We ran harmonic transition-state theory on RPBE//rev-vdW-DF2 on the reaction Mo(N(CH3)2)3* → Mo(N(CH3)2)2* + N(CH3)2* on Mo(321) and found that its log10(kf/s⁻¹) at 200 °C is 13.0, its log10(kf/s⁻¹) at 300 °C is 13.1, its log10(kf/s⁻¹) at 400 °C is 13.1 and its log10 of the backward rate constant in site⁻¹ s⁻¹ at 300 °C and unit coverages is -2.7.
When the point defect C_i in germanium (at the measured lattice, charge 0, Cs symmetry, atom: the defect's C, with 3 Ge as neighbours) is calculated with r²SCAN (remark: the ground state's spin is unsure), the Einstein frequency along the stiffest axis (all other atoms fixed) is 708 cm⁻¹, the Einstein wavenumber along the intermediate principal axis (all other atoms fixed) is 706 cm⁻¹ and the single-atom vibrational frequency in the softest direction with all other atoms frozen is 243 cm⁻¹.
When the gas-phase EI fragmentation Hf(CF3)Cl3 + e⁻ → [Hf(CF3)Cl2]⁺ (rearrangement ion) + Cl + 2e⁻ is calculated with ωB97M-V//ωB97X-D3(BJ) (remark: not checked against measurements), the thermodynamic threshold (T = 0 K) is 11.01 eV.
When the gas-phase dissociative electron attachment e⁻ + Ti(O)H → TiO + H⁻ is calculated with r2SCAN-D4//ωB97X-D3(BJ) (remark: not checked against measurements), the thermodynamic threshold (T = 0 K) is 1.70 eV.
We ran r2SCAN ΔSCF on r2SCAN+rVV10 geometries on a Ti atom (in C6H18N3Ti; bonded to 3 N, and to O of the surface) of the adsorbed product of the step O-H* + Ti(NMe2)4 → O-Ti(NMe2)3* + HNMe2 on hydroxylated anatase TiO2(001) at a terminal OH coverage of 4.7 nm⁻² (coverage 0.78 per nm²) (remark: its lab check passed, but had no case like this; the real surface's full reconstruction is left out; its calibration, in a metal, may not carry over; the product may have lower forms; less sure for a transition metal in a compound) and found that its Ti 2p3/2 BE (vs. E_vac of the adsorbate-free surface, one-point calibration to experiment) is 461.01 eV.
When C on O's site in a stack of monoclinic HfO2(001) between TaN(001) electrodes (2.2 Å from the electrode's outer plane at interface 1, at a site bonded to 2 Hf + 1 Ta, 7.5×10¹³ per cm²) is calculated with HSE06 (remark: one site in one model; only its sign was checked against measurements), the Δφbn (positive if EWF rises) is 0.37 eV.
We ran r2SCAN on r2SCAN+rVV10 geometries on a Cl atom (bonded to Ta, and to In of the surface) of intact adsorbed TaCl5 on OH-terminated amorphous InGaZnO4 (6.9 OH nm⁻²) (coverage 0.86 per nm²) (remark: one small patch, and a learned potential made the glass; the surface is metastable, as it has a lower form; at best metastable, as a reacted form is lower; a bond of the surface opens) and found that its ground-state Bader charge of Cl is -0.62 e, its final-state Bader charge of Cl, including the core-hole charge is 0.04 e and its extra electrons in the adsorbate's Bader volumes with the core hole relative to the ground state (overestimate of charge transfer) is 0.19.
We ran optB88-vdW//rev-vdW-DF2 on the reaction Ir(acac)(CO)2* → Ir(CO)2* + acac* on Ir(111) precovered with 7.4 Si per nm² (1.61 nm² cell, acac: acetylacetonate) (remark: the same calculation in rev-vdW-DF2 missed its lab check on clean surfaces' barriers) and found that its activation energy from the adsorbed reactant is 0.47 eV, its transition-state energy relative to the gas-phase reactant is -1.57 eV and its ΔETS relative to the clean surface (gas-phase reference for both) is 0.22 eV.
When the reaction RuO(Cp)* → Ru(Cp)* + O* on Ru(10-15) is calculated with harmonic transition-state theory on rev-vdW-DF2 (remark: this method missed its lab check on barriers), the log10(kf/s⁻¹) at 200 °C is 11.6, the log10(kf/s⁻¹) at 300 °C is 11.8, the log10(kf/s⁻¹) at 400 °C is 11.9 and the log10 of the backward rate constant in site⁻¹ s⁻¹ at 300 °C and unit coverages is 5.2.
We ran r2SCAN+rVV10 on MgCp2 adsorbed on bare Co(0001) (coverage 1.19 per nm², intact) (remark: partly dissociated, with a bond stretched by over 18%; at best metastable, as a reacted form is lower in r2SCAN+rVV10) and found that its E_def,surf is 0.33 eV, its E_def(adsorbate) is 3.27 eV, its adsorbate-surface interaction energy relative to the deformed fragments is -5.15 eV and its nonlocal vdW term of the adsorption energy is -0.97 eV.
When a Ga atom (neighbours O at 1.87, 1.87, 1.98 and 2.12 Å; H at 1.73 Å; nearest metal Zn at 3.02 Å; 1.63 Å from the defect) at an O vacancy holding two H (charge +2; as one H on metal and a hydroxyl; the missing O was bonded to 3 Ga; nearest metals Ga at 1.6 Å, Ga at 2.0 Å, Ga at 2.3 Å, Zn at 3.1 Å and Ga at 3.2 Å) in amorphous Ga-Zn oxide (Ga:Zn = 2:1) is calculated with HSE06 on r2SCAN geometries (remark: such values missed their lab check; a learned potential made the glass), the ⁷¹Ga QCC (C_Q) is 12.7 MHz and the ηQ is 0.69.
We ran PBEsol + Boltzmann transport on MnP-type NiSi(010) with 7.0 H atoms/nm², randomly deposited and annealed (mean of 2 samples, 114 Å² surface cell) (remark: the same calculation in r2SCAN missed its lab check on pure metals) and found that its degree of diffuse electron scattering, 1 - p (0 when purely specular) is 0.882, its dρ/d(1/t) per surface in the thick-film limit, averaged over transport directions is 19.17 μΩ cm nm, its (ρ − ρ_bulk)·d per surface of a thick film, current parallel to [100] is 13.99 μΩ cm nm and its (ρ − ρ_bulk)·d per surface of a thick film, current parallel to [001] is 24.32 μΩ cm nm.